First-principles data

cubic AlMgRbF6 in F-43m; r²SCAN0; calculated least direct gap 11.19 eV; density 3.65 g/cm³; energy above competing phases 84 meV/atom
PaOF3 in R-3c; r2SCAN; density 7.94 g/cm³; cohesive energy 6.35 eV/atom
CsZn4As3 in P4/mmm; PBE; density 5.33 g/cm³; energy above competing phases -42 meV/atom; cohesive energy 2.06 eV/atom; states at Fermi level 0.06 per eV per atom
tetragonal ScGdSb in P4/nmm; the filling of voids (a learned potential's choice of filling); F atoms taken up per formula unit 1
NaInSnS4 in P4122; r2SCAN; volume 23.8 Å³ per atom
Cs2TeI6 in P-3m1; r²SCAN+rVV10; formation energy -0.92 eV per atom
CdInGaTe4 in I-4; r²SCAN+rVV10; volume 34.0 Å³ per atom
orthorhombic AgCs2IBr2 in Pnma; HSEsol; formation energy -1.42 eV per atom
cubic Zr3Sb in Pm-3n; PBE; bulk modulus 105 GPa
monoclinic Ni2MgH6 in C2/m; the learned potential PET-OMATPES, at its own relaxed structure and not DFT's; volume in a learned potential, at its own relaxed structure 7.35 Å³ per atom; formation energy in a learned potential, at its own relaxed structures -0.081 eV per atom; energy above rivals in a learned potential, at its own relaxed structures 52 meV per atom
rhombohedral V2ON in R-3m; PBE; calculated band gap 0.00 eV
LiCuVF7 in P-1; r²SCAN+U; magnetic moment 0.00 μB per atom
monoclinic OsLaSr2O6 in Pc; r2SCAN; volume 14.7 Å³ per atom
monoclinic Mo2BaO4 in C2/m; r²SCAN+U; magnetic moment 0.00 μB per atom
orthorhombic BaGeOTeSe in P2_12_12_1; HSE06+D3; formation energy -1.54 eV per atom
orthorhombic Ta2Hf4O13 in Ima2; HSE06; calculated least direct gap 4.39 eV; density 10.68 g/cm³; energy above competing phases 51 meV/atom
tetragonal VMn6O8 in P-42m; r²SCAN+U; largest atomic moment 4.02 μB; magnetisation 0.06 T; lead of parallel spins over the best other order -127.1 meV per magnetic atom
ScHfFe4 in R-3m; r2SCAN; largest atomic moment 2.49 μB; magnetisation 0.95 T; size of the spin polarisation at Fermi level 2 %; lead of parallel spins over the best other order 102 meV per magnetic atom
rhombohedral BiAgCl6 in R-3; r²SCAN+rVV10; volume 25.7 Å³ per atom
rhombohedral Cr7Al2Co2S16 in R3m; r2SCAN; magnetic moment 0.00 μB per atom
LuTl3 in Pm-3m; PBE; magnetic moment 0.00 μB per atom
rhombohedral MoWMgO7 in R3m; r2SCAN; volume 21.0 Å³ per atom
Sc3Zr2In3 in P63/mcm; r2SCAN; volume 23.8 Å³ per atom
monoclinic AcCl2F in P2_1/m; HSE06; calculated band gap 6.65 eV